First-principles data

Compound, Space group, Case, Method, Remark, Result
monoclinic ordered Hf₀.₅Zr₀.₅O₂, Pc, "Sb at the Hf position (Sb_{Hf}), polar orthorhombic phase, Hf and Zr in alternate (001) planes, charge -2, spin 1/2, about C1 symmetry, nucleus: Hf with 7 O at 2.01 to 2.22 Å, 3.44 Å from the atom with the most spin", r2SCAN on HSE06 geometries, "this charge is never the stable one; a lower, rearranged state exists", N↑ − N↓ in the atom's Voronoi cell 0.015 electrons
diamond cubic Si, Fd-3m, "Au on Si's site next to C on Si's site, charge 0, spin 1/2, about Cs symmetry, nucleus: Si with 3 Si at 2.35 Å and 1 Au at 2.52 Å, with the most spin", DD-PBE0 on HSE06 geometries, -, N↑ − N↓ in the atom's Voronoi cell 0.252 electrons
zinc-blende GaP, F-43m, "vacancy of Ga next to a vacancy of P, charge -3, spin 1/2, about Cs symmetry, nucleus: P with 4 Ga at 2.35 to 2.39 Å, 2.39 Å from the atom with the most spin, mean of 2 alike", r2SCAN on HSE06 geometries, -, N↑ − N↓ in the atom's Voronoi cell 0.058 electrons
4H-CSi, -, "Co interstitial (Coᵢ), 4H polytype, charge +1, spin 1, about C3v symmetry, nucleus: Co with 6 C at 2.12 to 2.29 Å and 6 Si at 2.12 to 2.53 Å, part of the defect and with the most spin", HSE06, -, N↑ − N↓ in the atom's Voronoi cell 1.691 electrons; s-projected spin magnetization within the atom's PAW sphere 0.002 electrons; l = 1 component of the spin population in the atom's PAW sphere 0.007 electrons; atomic d spin population ρ_d (PAW sphere) 1.672 electrons